At the BEEF-vdW level, Se substituting for F (site 3 of 5) in SrTaF7 (P21/m) (1 in 28) shows a total spin magnetic moment of the cell of 1 μB and a highest spin magnetic moment among all atomic sites of 0.563 μB.